First-principles data

| crystal | case | method | arsenic–indium separation (2nd closest In atom neighbouring As or its initial position) [Å] | As–In bond-stretching force constant k (2nd closest In among the neighbours of As and of its original site) [eV/Å²] | d(As–In) for the 3rd closest In neighboring As or its starting site [Å] | stretching constant k(As–In) for the 3rd nearest In among atoms neighboring As or its starting site [eV/Å²] | distance r(As–In) to the 4th nearest In (counting atoms neighbouring As or its site before relaxation) [Å] | k_stretch(As–In) for the 4th closest In to As among those adjacent to it or to its initial site [eV/Å²] |
|---|---|---|---|---|---|---|---|---|
| c-diindium trioxide | arsenic on the oxygen site, relaxed off-site As, interstitial–vacancy-like configuration, defect charge +3 | DFT (r2SCAN) | 2.85 | 3.5 | 3.40 | 0.9 | 3.73 | 0.5 |